Computed values

With DFT-LDA, we obtain for Pd3In (P6_3/mmc, no. 194) a density of states N(E) averaged over approximately EF ± 0.2 eV of 0.786 states/eV per atom.

With HSE06+D3, we obtain for a 2D form of W2S3Te (P2/m, no. 10) (layer count 3) an average nearest-neighbor distance of 2.440 angstrom, a thickness excluding van der Waals radii of 16.68 angstrom and an average spacing between neighboring layers of 6.596 angstrom.

Calculations on a 2D form of ZrSeTe (P6_3mc, no. 186) (layer count 2) with HSE06+D3(BJ) yield an ionization potential of 5.12 eV.

Calculations on a (10-11)-oriented surface of BaTa2O6 (P-31m, no. 162) (thickness t = 10.7 Å) with GAM yield an ionization potential of 6.85 eV.